At the PBEsol level, ordered GaP0.5Sb0.5 in P-4m2 shows an elastic constant C44 of 47.54 GPa, a Poisson's ratio (Hill average) of 0.249, a Vickers hardness (empirical estimate) of 5.868 GPa, a longitudinal speed of sound in a polycrystal of 4.806 km/s, a transverse speed of sound in a polycrystal of 2.777 km/s and an elastic Debye temperature of 317.9 K.
According to MS2, Mo has an elastic constant C44 of 115.5 GPa. Measurements on it find a C44 of 109 GPa (single crystal, 293 K).
At the SevenNet-l3i5+D3(BJ) (machine-learned potential) level, body-centered tetragonal ZnO shows an elastic constant C44 of 28.30 GPa, a Poisson's ratio (Hill average) of 0.393, a longitudinal speed of sound in a polycrystal of 5.492 km/s, a transverse speed of sound in a polycrystal of 2.303 km/s and an elastic Debye temperature of 332.4 K. In experiments on ZnO (P63mc), the Poisson's ratio is 0.34 and the longitudinal speed of sound is 6340 m/s. In experiments on ZnO (wurtzite, P63mc), the Debye temperature is 416 K (calorimetric, low-temperature limit). In experiments on ZnO (zincite, P63mc), the transverse speed of sound is 2.95 km/s.
According to PET-MAD-S 1.6 (machine-learned potential), InBPAs in P3m1 has an elastic constant C44 of 40.67 GPa.